Crystal  Functional  Remark  one-step activation enthalpy at 298 K [kJ/mol]  STS − S_reactants at 298 K and 1 bar, single step [J/(mol K)]
gas-phase reaction Sr(NEtMe)2 → SrH(NEtMe) + MeN=CHMe  PBE0-D3(BJ)  not checked against measurements; the saddle lies below the separated products  91.2  11